DFT results

Compound; Case; Method; Remark; Mean energy of the lowest majority-spin Ti d level in the conduction band (above the valence band edge) [eV]; Bottom of the lowest majority-spin Ti d level in the conduction band (above the valence band edge) [eV]; Top of the lowest majority-spin Ti d level in the conduction band (above the valence band edge) [eV]; Filling of the lowest majority-spin Ti d level in the conduction band [%]; Share on Ti of the lowest majority-spin Ti d level in the conduction band [%]
Zn-site-doped ZnO (P63mc, [Ti]/([Ti]+[Zn]) = 6.25%, N_Ti = 2.6×10²¹ cm⁻³); periodic charge-neutral dopants, lattice of the undoped crystal from r2SCAN, site point group m, no spin-orbit coupling; LAK on r²SCAN geometries; "not checked against measurements; another form is close in energy, and other methods may prefer it"; 2.64; 2.52; 2.73; 100; 82